Pd8Cu2Se [Immm] was studied in r2SCAN, where its principal component of the electric field gradient at the copper site equals 0.53 ×10²¹ V/m², its η of the EFG at Cu equals 0.51, its magnitude of the Cu quadrupole coupling constant equals 2.80 MHz, its highest zero-field quadrupole resonance frequency of the Cu nuclei equals 1.46 MHz, its principal component of the electric field gradient at the selenium site equals 8.19 ×10²¹ V/m² and its η of the EFG at Se equals 0.43.

Within r2SCAN with spin–orbit coupling, TaCu$_3$TeSe$_3$ [R3m] is found to have a VB spin splitting of 0.00 meV, a linear spin-splitting coefficient for holes of 0.09 eV Å, a conduction-electron spin splitting of 32 meV and a conduction-band spin-splitting coefficient α of 0.37 eV Å.

Within r2SCAN with spin–orbit coupling, RbCdAuS2 [P2/c] is found to have an E$_g$ (r2SCAN+SOC) of 2.34 eV. In the lab, RbCdAuS2 (orthorhombic) shows a band gap of 2.81 eV.

Within r2SCAN+U+rVV10, CoTlCsBr$_4$ [P2$_1$/m] is found to have an electron effective mass m$_n$* (density of states) of 12 m0, a CB effective density of states at 300 K of 1e+21 cm⁻³, a CB1–CB2 separation within the CBM spin channel of 0.01 eV, a valence-band hole effective mass of 1.3 m0, an effective hole mass for density of states calculations of 1.4 m0 and an effective valence band density of states (300 K) of 4.1e+19 cm⁻³.

In$_2$CuPd$_3$ [P4/mmm] was studied in r2SCAN, where its K$_0$ equals 145 GPa.

Within r2SCAN, Fe2VGa [P4/mmm] is found to have a Fe-3d N(E$_F$) per eV per Fe atom of 0.56, a V-3d N(E$_F$) per eV per V atom of 0.28, a Ga-4s N(E$_F$) per eV per Ga atom of 0.007 and a Ga-4p N(E$_F$) per eV per Ga atom of 0.053.

Within HSE06, PdMnTeO$_6$ [P-31c] is found to have a size of the largest magnetic moment inside any manganese atomic sphere of 4.29 Bohr magnetons.

Ba3Lu4O9 [R32] was studied in r2SCAN, where its K$_0$ equals 118 GPa.

Within r2SCAN shifted to the HSE06 gap, V$_6$BaCs$_4$O$_{18}$ [R3c] is found to have a static refractive index n(0) of 1.84, an electronic dielectric constant of 3.37, a refractive index n (λ = 589 nm) of 1.88, a birefringence in the long-wavelength limit of 0.013, a birefringence Δn at 589 nm of 0.012 and an Abbe number V$_d$ of 25.

AgKB$_2$Br$_8$ [R-3] was studied in r2SCAN+rVV10, where its m$_e$* equals 0.51 m0.

Within r2SCAN+U, Na2V3O5(PO4)2 [Pccn] is found to have a 3d orbital population per V atom (occupied states) of 2.9, a V 3d-band center vs. VBM (occupied states) of -4.37 eV, a 3p orbital population per P atom (occupied states) of 1.0, a P 3p-band center vs. VBM (occupied states) of -6.64 eV, a 2p orbital population per O atom (occupied states) of 4.9 and an O 2p-band center vs. VBM (occupied states) of -4.00 eV.

Within r2SCAN, BaCuO$_2$ (barium cuprate) [Cmcm] is found to have a K/G of 2.42, a longitudinal speed of sound of 4.83 km s⁻¹, a transverse acoustic velocity of 2.49 km s⁻¹, an average speed of sound of 2.79 km s⁻¹, a Debye temperature T$_D$ of 327 K and a theoretical minimum κ$_L$ of 0.84 W/(m K).

Within r2SCAN+U, Y3Fe5O12 [Ia-3d] is found to have an effective valence band density of states (300 K) of 7.2e+19 cm⁻³, an energy separation to the next valence band of the same spin of 0.00 eV and an energy distance to the opposite-spin VBM of 0.11 eV.

MgV$_4$O$_{20}$P$_4$ [P1] was studied in r2SCAN+U, where its volume magnetization μ$_{0M}$ equals 0.070 T.

Within r2SCAN+rVV10 shifted to the HSE06 gap, (NH$_4$)$_2$CuF$_4$·2H$_2$O [C2/c] is found to have a static refractive index n(0) of 1.44, an electronic dielectric constant of 2.06, a refractive index n (λ = 589 nm) of 1.44, a birefringence in the long-wavelength limit of 0.038, a birefringence Δn at 589 nm of 0.040 and an Abbe number V$_d$ of 90.

Within r2SCAN+U, Co$_3$CaSi$_4$O$_{12}$ [P1] is found to have a critical temperature for antiferromagnetic order of 17 K, a mean-field ordering temperature of 31 K, a Weiss constant θ of 19 K, an energy width of the spin-wave spectrum of 9.1 meV, a maximum spin wave speed c$_{max}$ of 0.73 km s⁻¹ and a spin-wave velocity along the slowest direction of 0.59 km s⁻¹.

Within r2SCAN, CoNi4Zn3 [P4/mmm] is found to have a net magnetic moment μ of 0.00 μB per atom.

Within r2SCAN+rVV10, MgCs$_2$Br$_4$ [I4/mmm] is found to have a m$_h$ (∥ ab) of 1.7 m0 and a hole effective mass along c of 13 m0.

Within r2SCAN+rVV10, CeLa$_3$Rb$_4$Se$_8$ [R-3m] is found to have a first-neighbor distance r(Ce–Se) of 3.01 Å, a first-neighbor distance r(La–Se) of 3.03 Å and a first-neighbor distance r(Rb–Se) of 3.45 Å.

Within r2SCAN+U, NiMn$_3$Cr$_2$P$_6$O$_{24}$ [P1] is found to have an average atomic basin volume of nickel from Bader analysis of 8.7 Å³, an average atomic basin volume of manganese from Bader analysis of 7.3 Å³, an average atomic basin volume of chromium from Bader analysis of 8.8 Å³, an average atomic basin volume of phosphorus from Bader analysis of 2.8 Å³ and an average atomic basin volume of oxygen from Bader analysis of 14.5 Å³.

Within r2SCAN, ZnPt$_2$Y$_4$ [R-3m] is found to have an average atomic basin volume of yttrium from Bader analysis of 17.0 Å³, an average atomic basin volume of platinum from Bader analysis of 38.4 Å³ and an average atomic basin volume of zinc from Bader analysis of 22.7 Å³.

Zn$_4$Mg$_2$Y [Immm] was studied in r2SCAN, where its principal component of the electric field gradient at the yttrium site equals -4.66 ×10²¹ V/m², its η of the EFG at Y equals 0.60, its principal component of the electric field gradient at the magnesium site equals -0.79 ×10²¹ V/m², its η of the EFG at Mg equals 0.11, its magnitude of the Mg quadrupole coupling constant equals 3.78 MHz and its highest zero-field quadrupole resonance frequency of the Mg nuclei equals 1.13 MHz.

Pt$_4$Pd$_3$Fe [C2/m] was studied in r2SCAN, where its average atomic basin volume of iron from Bader analysis equals 10.2 Å³, its average atomic basin volume of palladium from Bader analysis equals 14.5 Å³ and its average atomic basin volume of platinum from Bader analysis equals 16.3 Å³.

PdTcZr$_2$ [Fm-3m] was studied in r2SCAN, where its color coordinate L* equals 78, its redness (a*) equals 3, its b* (CIELAB color) equals 5 and its CIELAB chroma C* equals 6.